compound; symmetry; method; remark; result
cubic perovskite cesium calcium chloride; Pm-3m; PET-OMat-S (machine-learned potential); -; "G_VRH 13.34 GPa; E_Hill 33.75 GPa; elastic constant C11 50.93 GPa; elastic constant C12 10.45 GPa; elastic constant C44 10.03 GPa; VRH Poisson's ratio 0.265"
Sn3S2Se4; P3m1; PET-OMAD-S+D3(BJ) (machine-learned potential); doubtful: it relaxed to a cell whose proportions differ from the given one's by over 8%; "G_VRH 22.04 GPa; E_Hill 56.49 GPa; elastic constant C11 113.1 GPa; elastic constant C12 38.87 GPa; elastic constant C13 29.30 GPa; elastic constant C33 36.30 GPa"